Simulation summary

| Crystal | Space group | Method | Raman scattering efficiency of the strongest peak in the 1800–2800 cm⁻¹ range [10⁻⁹ per cm and steradian] |
|---|---|---|---|
| Na2PtH6 | Fm-3m | r2SCAN | 764.9 |
| Ca2RhH7 | R-3m, No. 166 | r2SCAN | 640.7 |
| Mg3OsH8 | C2, No. 5 | r2SCAN | 666.0 |